Calculated properties

Q: What does hybrid DFT (HSE06) give for a nanosheet of GeSc2Te4 (+1.6% uniaxial strain along a shortest lattice vector)?
A: The calculated energy band gap is 1.34 eV.

Q: What does PET-OMat-S (machine-learned potential) give for La3YAl4O12 in Im-3m (at 12 GPa) (remark: without LO-TO splitting)?
A: The highest Γ-point phonon frequency is 797 cm-1.

Q: What does DFT (PBEsol) give for ScAlGa6O12 in P1 (+1.5% biaxial strain in the (001) plane)?
A: The calculated direct gap Eg,dir is 2.351 eV.

Q: What does DFT (PBE) give for TaN in P63/mmc?
A: The elastic constant C33 is 635.1 GPa, the elastic constant C44 is 209.9 GPa, the VRH Poisson's ratio is 0.237, the polycrystalline longitudinal elastic wave velocity vl is 6.436 km/s, the vt (polycrystal) is 3.779 km/s and the Debye temperature from elastic constants is 565.3 K.

Q: What does DFT (PBE) give for ordered ZnS0.8Se0.2 in R3m (remark: doubtful: it includes the strain energy of another functional's geometry)?
A: The ΔEf is -0.80 eV/atom.

Q: What does LDA (VWN) give for Gd2Pd2Pb in P4/mbm?
A: The net magnetization is 2.82 μ_B/atom.

Task: estimate the PBE+D3(BJ) result for ordered W0.75Mo0.25Te2 in Pm (-2% uniaxial strain along [100]).
Answer: calculated energy band gap 0.00 eV

Task: estimate the DFT (PBE) result for Fe in Fm-3m (remark: doubtful).
Answer: D(E) averaged from about 0.2 eV below to about 0.2 eV above EF 1.740 states/eV per atom and mean carrier speed at the Fermi energy 3.532 10⁵ m/s